Simulation summary

| compound | symmetry | theory | remark | mixing enthalpy with respect to P6/mmm WO3 and P6/mmm MoO3 [meV/atom] |
|---|---|---|---|---|
| MoW2O9 | Cmmm | PBEsol+U | doubtful: it includes the strain energy of another functional's geometry | 0.380 |